First-principles data

formula & case & functional & remark & quadrupole coupling C_Q of ¹⁷O [MHz] \\
\hline
amorphous InGaZnO$_4$ & O atom (bonded to 3 Ga; 2.43 Å from the defect) at interstitial H (charge -1; as a hydroxyl; nearest metals In at 2.5 Å, Ga at 2.6 Å, Ga at 2.7 Å, In at 2.8 Å and Ga at 2.9 Å) & LAK on r2SCAN geometries & such values missed their lab check; a learned potential made the glass; metals trap two of the electrons, and in HSE06 such forms are almost never as stable as charge +1 & 4.50 \\